Simulation summary

vdW-DF2 run on XeF2 on the bare RuAl(110) surface, coverage 1.00 per nm², reacted: split into Xe (on Ru), F (on Al) and F (on Al and Ru), 2 Xe-F bonds opened finished: shortest adsorbate–surface F–Al distance = 1.76 Å
r²SCAN+rVV10 run on SnCl4 adsorbed on the clean, buckled-dimer Ge(100)-p(2×2) surface, adsorbed without dissociation, 0.78/nm² (remark: partly dissociated, with a bond stretched by over 18%; the gap nearly closes, so it's sensitive to the cell and method; at best metastable, as a reacted form is lower in r2SCAN+rVV10) finished: q_ads (Bader, net) = -1.14 e, adsorption-induced vacuum level shift = 0.46 eV
rev-vdW-DF2 run on In in place of one Si atom 4.9 Å below the Ni/Si-terminated NiSi(111) surface, axes b < a < c finished: z(In) − z(top atoms of clean surface) = -4.80 Å, displacement Δr of In from its nominal lattice site = 0.16 Å, closest indium–nickel contact distance = 2.50 Å, closest indium–silicon contact distance = 2.78 Å, net charge on indium (Bader partitioning) = 0.51 e, largest host-lattice atomic displacement u_max = 0.34 Å
LAK on r²SCAN geometries run on a-InGaZnO (In:Ga:Zn = 5:1:6), In atom (with a share of the trapped electrons; neighbours O at 2.10, 2.23, 2.31 and 2.47 Å; nearest metal Zn at 2.65 Å; 2.6 Å from the defect) at interstitial H (charge -1; as a hydroxyl; nearest metals Zn at 2.5 Å, In at 2.6 Å, In at 2.6 Å, Ga at 2.7 Å and Zn at 2.9 Å) (remark: such values missed their lab check, which had only other elements; a learned potential made the glass; it may ionize in a larger cell; metals trap two of the electrons, and in HSE06 such forms are almost never as stable as charge +1) finished: nuclear quadrupole interaction constant C_Q(¹¹⁵In) = -392 MHz, quadrupole asymmetry parameter η = 0.30
ωB97M-V/SMD//B3LYP-D4 run on Si nitride Si-N bond cleavage by F⁻ (Si(OH)F2-NHSiH3 cluster, water as solvent), 3 extra explicit H2O, [etchant] = 1 M, associative pathway (remark: this method missed its lab check) finished: G(reactant complex) − G(separated reactants) at 25 °C = 13.9 kJ mol⁻¹, Gibbs activation energy ΔG‡ of TS1 measured from the separate reactants (2 H transfers with formation of the Si-O bond, 25 °C) = 43.0 kJ mol⁻¹, ΔG of the first intermediate (adduct) vs. separated reactants at 25 °C = 18.8 kJ mol⁻¹, ΔG(TS2, 2 H transfers) vs. separated reactants at 25 °C = 38.6 kJ mol⁻¹, Gibbs free energy of the second intermediate (adduct) relative to the separated reactants at 25 °C = 3.4 kJ mol⁻¹, Gibbs energy ΔG of transition state 3 (silicon–fluorine bond formation) at 25 °C with respect to the reactants at infinite separation = 40.6 kJ mol⁻¹
optB88-vdW//rev-vdW-DF2 run on reaction Cu(dmap)2* → Cu(CH3N(CH3)CH2C(CH3)O)(dmap)* + H* on Al-terminated θ-CuAl2(001) precovered with 1.6 dmap per nm², 1.83 nm² cell, dmap: 1-dimethylamino-2-propoxide (remark: the same calculation in rev-vdW-DF2 missed its lab check on clean surfaces' barriers; the layer rearranges into a higher form than its reference, and a lower one may exist) finished: reaction barrier measured from the adsorbed reactant = 1.30 eV, E_a,app (from the gas-phase reactant) = -2.63 eV
DFT (r2SCAN) run on zinc-blende GeSi in F-43m, Cr on Si's site finished: Q_Bader(Cr), q = 0 = 0.76 e, Q_Bader(Cr), q = -1 = 0.74 e
DFT (PBEsol) run on Zn and Hf co-doped wurtzite GaN (12.5% and 12.5% of cation sites, respectively), cell and ions relaxed to zero stress, one Ga36Zn6Hf6N48 SQS cell, single ferroelectric domain (remark: not checked against measurements) finished: elastic modulus C11 = 297 GPa, elastic modulus C12 = 131 GPa, elastic modulus C13 = 110 GPa, elastic modulus C33 = 277 GPa, elastic modulus C44 = 76 GPa
vdW-DF2 run on XeF2 on W(110) bearing a (2×1) half layer of O at threefold sites, coverage 0.88 per nm², reacted: split into Xe (unbound) and 2 × F (on W), 2 Xe-F bonds opened (remark: not checked against measurements) finished: reactive adsorption energy from the gas (negative if exothermic) = -6.11 eV
hybrid DFT (HSE06) run on hydrogen interstitial near the heterointerface of an amorphous Al2O3 film on amorphous InGa3Zn2O8, within amorphous Al2O3, 1.9 Å off interface 1, attached to 1 O in charge state q = +1, to 1 Ga in charge state q = -1 (remark: one site in one model) finished: net spin magnetic moment in charge state +1 = 0.00 μB, minimum bond length at the H atom (H–O bond), charge state +1 = 0.957 Å, partial charge of the hydrogen atom from intrinsic atomic orbitals, charge state +1 = 0.39 e
hybrid DFT (HSE06) run on H-occupied O vacancy in amorphous In-Zn oxide with In:Zn = 1:3, averaged across sites, E_F at the CBM, relative to half the O2 and half the H2 energies (remark: a learned potential made the glass; not checked against measurements; some of its traps are shallow in r2SCAN, and may ionise in a larger cell) finished: ΔE_f (charge -1) = 4.90 eV
rev-vdW-DF2 run on atomic Si on the Si-terminated CoSi2(111) surface, surface cell area 1.12 nm² finished: work function for an areal density of 0.9 adsorbates per nm² = 5.03 eV, mean Bader charge per adsorbate at 0.9 per nm² = 0.23 e, work function for an areal density of 16.1 adsorbates per nm² = 5.13 eV, mean Bader charge per adsorbate at 16.1 per nm² = 0.04 e, work function for an areal density of 21.5 adsorbates per nm² = 4.71 eV, mean Bader charge per adsorbate at 21.5 per nm² = 0.03 e
r²SCAN+rVV10 on r²SCAN geometries run on Ge interstitial in a-Si3N4, charge state q = +4, electron chemical potential at midgap, average over the cells' most stable sites (remark: not checked against measurements; a learned potential made the glass; the guest binds to a flaw of the glass in some cells) finished: insertion energy relative to bulk Ge = 6.86 eV, E_sol vs. isolated Ge atom = 2.80 eV
RPBE//r²SCAN+rVV10 run on amorphous Si3N4 with 4.3 NH2 and 4.3 NH per nm², etch step (*N)2(*NH)SiF + HF(g) → (*N)2SiF2 + *NH2 (HF breaking the Si-N back bond (to *NH), with a neighbouring group of the surface as the proton's relay), at the Si that starts bonded to F at 1.61, N at 1.70, N at 1.78 and N at 1.82 Å, whose 1.70 Å bond breaks, 1.16 nm² cell (remark: not checked against measurements; one patch of a glass that a learned potential made; one site of one small amorphous model; the surface is metastable, as it has a lower form) finished: adsorption energy E_ads before reaction (negative = exothermic) = -0.33 eV
DFT-LDA run on wz-AlN with a cation-site Sb concentration of 33.3%, fully relaxed, single Al32Sb16N48 SQS (remark: the same calculation in r2SCAN+rVV10 missed its lab check; the gap is narrow, which makes responses unsure; linear only in small fields; functionals disagree widely) finished: electromechanical coupling coefficient k_t² = 2.2 %
rev-vdW-DF2 run on CH3OH on CH2CHCH2-precovered Mo(110) (2.7 CH2CHCH2/nm²), surface cell area 1.12 nm² (remark: this method missed its lab check on clean surfaces) finished: adsorption energy E_ads (negative = bound) = -0.64 eV, weakening of adsorption relative to the clean surface (positive if weaker) = 0.20 eV
rev-vdW-DF2 run on reaction H2* + F* → HF* + H* on Ru(0001) precovered with 5.9 I per nm², surface cell area 1.02 nm² (remark: this method missed its lab check on clean surfaces' barriers; the barrier may be too high, as the path starts above the reactants' lowest state) finished: transition-state energy relative to the separately adsorbed reactants = 0.92 eV, E_TS − E(separately adsorbed products) = 0.67 eV, ΔΔE_TS (covered − clean, each vs. gas phase) = 0.48 eV
r²SCAN+rVV10 run on o-ZrO2 (Pca2₁, polar), stress-free, uniform polarization reversal through the tetragonal structure (remark: this method missed its lab check; real films switch at far lower fields) finished: intrinsic switching field from the maximum slope of the energy path, forward = 10.9 MV/cm, intrinsic coercive field from the maximum slope of the switching path, backward = 11.0 MV/cm
r²SCAN+rVV10//rev-vdW-DF2 run on CH2OH adsorption on Si-terminated MnP-type RhSi(011), axes ordered b < a < c (remark: the same calculation in rev-vdW-DF2 missed its lab check) finished: formation energy relative to CH4(g), H2O(g) and H2(g) = 0.91 eV
unimolecular rate theory on ωB97M-V//PBE0-D3(BJ) run on gaseous Al(CH3CH(CH2)CH3)Br2, 10 Pa in 100 Pa N2 (remark: this method missed its lab check on main-group rates) finished: common logarithm of the total one-step unimolecular decomposition rate constant, in s⁻¹, at 100 °C = -4.4, common logarithm of the total one-step unimolecular decomposition rate constant, in s⁻¹, at 200 °C = -0.8, common logarithm of the total one-step unimolecular decomposition rate constant, in s⁻¹, at 300 °C = 1.5, common logarithm of the total one-step unimolecular decomposition rate constant, in s⁻¹, at 400 °C = 3.2, T at which k_uni,tot = 0.01 s⁻¹ (one-step decomposition) = 160 °C
r²SCAN+rVV10 run on free-standing 2H-MoSe2 monolayer containing Hf_Mo beside V_Se (remark: not checked against measurements) finished: formation energy when neutral (from hcp Hf, bcc Mo and solid Se) = 2.04 eV
HSE06 at r²SCAN's lattice run on zinc-blende CdTe in F-43m, interstitial H, charge +1, C3v symmetry, local vibrational mode: the highest of 2, mainly a stretch of Te-H finished: harmonic vibrational frequency (64-site supercell, single k-point) = 2074 cm^-1
HSE06 on r²SCAN geometries run on low-density a-InGaZnO4 (ρ = 5.24 g/cm³), O atom (bonded to 2 In and 2 Zn; 3.48 Å from the defect) at an O vacancy holding one H (charge +1; as H on metal; the missing O was bonded to 1 In, 2 Ga and 1 Zn; nearest metals Ga at 2.0 Å, Ga at 2.0 Å, Zn at 2.1 Å, In at 2.4 Å and Zn at 3.7 Å) (remark: such values missed their lab check; a learned potential made the glass; the structure isn't a minimum in HSE06) finished: nuclear quadrupole coupling constant C_Q of ¹⁷O = -3.81 MHz
DFT (r2SCAN) run on Al at the coincidence boundary between Cu (111) and hexagonal wurtzite AlN (000-1) terminated by N, solute coverage 1 atom per 0.72 nm², 13:9 coincidence cell, 13.9° rotation, AlN strained -2.2% and -2.2% (remark: not checked against measurements; an idealized interface, with no sites tried inside the AlN) finished: segregation energy at the preferred site with respect to the substitutional position in bulk Cu (negative = exothermic) = -0.94 eV